First-principles data

With r2SCAN+rVV10, we obtain for a cluster of 4 Bi atoms on the clean rutile TiO2(110) surface (unreacted with the surface) (remark: this method missed its lab check; depends on the slab's thickness) a heaped or upright form energy, taken relative to the flat-lying form of -0.69 eV.